DFT results

WReB (Ima2) by DFT (r2SCAN) → volume 11.9 Å³ per atom
PbThI6 (R3) by hybrid DFT (HSE06) → calculated band gap 3.96 eV
TlSr2FeO5 (P4/mmm) by hybrid DFT (HSE06) → calculated band gap 0.05 eV
U3Fe3Sb4 (I-43d) by DFT (PBEsol) → volume 19.1 Å³ per atom